Q: What does HSE06-D3(BJ)//r2SCAN+rVV10 with a CCSD(T) cluster correction give for the etch step (*O)3SiF + FNO(g) → (*O)2SiF2 + *ONO (FNO breaking the Si-O back bond) on low-cristobalite SiO₂(101) surface with 4.9 F per 100 Å² (1.63 nm² surface cell) (remark: r2SCAN+rVV10 missed its lab check on barriers; a lower path may exist)?
A: The activation barrier (from the adsorbed state) is 0.74 eV, the transition-state energy (relative to the separated reactants) is 0.54 eV and the reverse barrier is 0.19 eV.

Task: estimate the HSE06-D3(BJ)//r2SCAN+rVV10 with a ωB97M-V cluster correction result for the reaction N-H* + Al(NMe2)3 → N-Al(NMe2)2* + HNMe2 (first ligand exchange) on β-Si₃N₄(0001) surface with 6.0 NH₂/nm² and 6.0 NH/nm² (1.50 nm² supercell) (remark: r2SCAN+rVV10 missed its lab check on barriers).
Answer: activation barrier (from the adsorbed state) 0.73 eV, transition-state energy (relative to the separated reactants) -0.71 eV and reverse barrier (from the adsorbed products) 1.26 eV

Task: estimate the HSE06-D3(BJ)//r2SCAN+rVV10 result for the etch step (*Ge)(*GeH)2Ge(OH) + H2O(g) → (*Ge)(*GeH)Ge(OH)2 + *GeH2 (H2O breaking the Ge-Ge chain bond) on Ge(110), with one H on each top Ge atom (1.36 nm² cell) (remark: r2SCAN+rVV10 missed its lab check on barriers).
Answer: activation barrier (from the adsorbed state) 2.22 eV, transition-state energy (relative to the separated reactants) 1.88 eV and reverse barrier 0.90 eV

Task: estimate the HSE06-D3(BJ)//r2SCAN+rVV10 result for the reaction Si2Cl6(g) → Si2Cl5* + Cl* (dissociative adsorption) at the two atoms of one dimer (bare Si and bare Si) on otherwise Cl-covered Si(001)-2×1 (2.36 nm² cell) (remark: r2SCAN+rVV10 missed its lab check on barriers).
Answer: activation barrier (from the adsorbed state) 0.49 eV, transition-state energy (relative to the separated reactants) -0.34 eV, reverse barrier 2.11 eV and overall barrier (largest rise from any state to a later one) 0.49 eV